DFT results

SiH₂Cl₂ at T = 100 °C by PBE-D3 -> saddle energy on oxide 0.39 eV, reaction energy on oxide -0.26 eV, log10 of the selectivity for oxide -6.06
B(SMe)3, 100 °C by B3LYP-D3(BJ) -> saddle energy on oxide 0.75 eV, reaction energy on oxide -0.53 eV